First-principles data

1. GeO₂(110) (rutile, initially clean) + 5.6 HF(ads) per nm², removal of one surface atom as H2O(g), 1.07 nm^2 surface supercell: rev-vdW-DF2//r2SCAN+rVV10 (remark: not checked against measurements; an upper bound; sensitive to the slab's thickness) ΔE_rem (minimum over sites found, any ligands supplied by the surface) 3.30 eV
2. Ge(110) bearing one H per top Ge atom, following adsorption of 1.5 HCl per nm², removal of one surface atom as GeCl2(g), 1.36 nm^2 surface supercell: rev-vdW-DF2//r2SCAN+rVV10 (remark: not checked against measurements; a rebuilt layer, which a real surface needn't reach; an upper bound) ΔE_rem (minimum over sites found, any ligands supplied by the surface) 2.78 eV
3. initially bare tetragonal SrTiO3(001), SrO-ended, after replacing 2.5 O per nm² by 2 Br each, removal of one surface atom as SrBr2(g), 1.21 nm² cell: rev-vdW-DF2//r2SCAN+rVV10 (remark: not checked against measurements; a rebuilt layer, which a real surface needn't reach; an upper bound) ΔE_rem (minimum over sites found, any ligands supplied by the surface) 3.39 eV
4. initially bare cubic TaN(100) after substitution of 7.8 N per nm², each by 3 F, removal of one surface atom as NF3(g), 0.77 nm^2 surface supercell: r2SCAN+rVV10 (remark: not checked against measurements; a rebuilt layer, which a real surface needn't reach; an upper bound; r2SCAN+rVV10's magnetism here may be an artefact; the slab may be too thin; the starting surface has a lower form) ΔE_rem (minimum over sites found, any ligands supplied by the surface) 16.15 eV
5. initially bare Ir(100), after adsorbing 3.4 N per nm², removal of one surface atom as Ir(g), 1.18 nm² cell: RPBE//r2SCAN+rVV10 (remark: not checked against measurements; a rebuilt layer, which a real surface needn't reach; an upper bound) ΔE_rem (minimum over sites found, any ligands supplied by the surface) 6.77 eV
6. NiSi(010) (Pnma, b < a and b < c) with 0.9 S atoms per nm² adsorbed on the clean surface, removal of one surface atom as Ni(g), 1.13 nm^2 surface supercell: RPBE//r2SCAN+rVV10 (remark: not checked against measurements; a rebuilt layer, which a real surface needn't reach; an upper bound; the starting surface has a lower form) ΔE_rem (minimum over sites found, any ligands supplied by the surface) 5.32 eV
7. initially unpassivated ruthenium (10-10) surface with iodine adsorbed to an areal density of 8.7 atoms/nm², removal of one surface atom as RuI(g), 0.92 nm^2 surface supercell: RPBE//r2SCAN+rVV10 (remark: not checked against measurements; an upper bound; its electronic state is in doubt; r2SCAN+rVV10's magnetism here may be an artefact) ΔE_rem (minimum over sites found, any ligands supplied by the surface) 5.14 eV
8. initially bare Rh(111), after adsorbing 8.0 Br per nm², removal of one surface atom as RhBr3(g), 0.75 nm² cell: r2SCAN+rVV10 (remark: not checked against measurements; an upper bound; r2SCAN+rVV10's magnetism here may be an artefact) ΔE_rem (minimum over sites found, any ligands supplied by the surface) 5.40 eV
9. initially unpassivated ZrN(100) with fluorine adsorbed to an areal density of 19.1 atoms/nm², removal of one surface atom as NF3(g), 0.84 nm^2 surface supercell: rev-vdW-DF2//r2SCAN+rVV10 (remark: not checked against measurements; a rebuilt layer, which a real surface needn't reach; an upper bound; the slab may be too thin) ΔE_rem (minimum over sites found, any ligands supplied by the surface) 9.80 eV
10. diamond(100)-(2×1), with one H on each dimer atom, after replacing 4.0 H per nm² by F, removal of one surface atom as CF(g), 1.01 nm^2 surface supercell: RPBE//r2SCAN+rVV10 (remark: not checked against measurements; an upper bound) ΔE_rem (minimum over sites found, any ligands supplied by the surface) 8.29 eV
11. GaN(10-10) with NH₂ singly capping each uppermost Ga and H singly capping each uppermost N, at an adsorbed HCl loading of 8.1 per nm², removal of one surface atom as GaCl3(g), 0.99 nm^2 surface supercell: HSE06//r2SCAN+rVV10 (remark: not checked against measurements; an upper bound) ΔE_rem (minimum over sites found, any ligands supplied by the surface) 3.01 eV
12. α-cristobalite SiO2(101) with 4.9 F per nm², after replacing 1.8 O per nm² by 2 F each, removal of one surface atom as SiF4(g), 1.63 nm² cell: r2SCAN+rVV10 (remark: not checked against measurements; an upper bound) ΔE_rem (minimum over sites found, any ligands supplied by the surface) 2.31 eV